Calculated properties

CoFe₂Na₃As₃ (Pmmn) by DFT (r2SCAN) -> bulk modulus 46 GPa
CaMgZn2O4 (Cmc21) by DFT (r2SCAN) -> static permittivity 7.8
Ta3B2 (Cmmm), spin-orbit: if heavy by the Boltzmann equation for a metal (r2SCAN, scaled by Ziman's formula, with PBEsol's spin-orbit correction) -> phonon-limited resistivity at 77 K by Ziman's formula in r2SCAN, with any correction for spin-orbit coupling 1.38 μΩ cm
Hf₃Ba₂O₈ (C2/m) by DFT (r2SCAN) -> lattice thermal conductivity in its best direction at 300 K by the Boltzmann equation in r2SCAN 6.98 W/(m K)